Calculated properties

trigonal ordered Ge0.5Si0.5C (P3m1, No. 156), +1.2% equibiaxial strain in (11-20) by GGA-PBEsol (remark: doubtful) -> E(ε) − E(0) 4.981 meV per atom
monoclinic ordered Ge0.75Si0.25 (P2/m, No. 10) by GGA-PBE (remark: without LO-TO splitting) -> highest optical phonon frequency at Γ 438 1/cm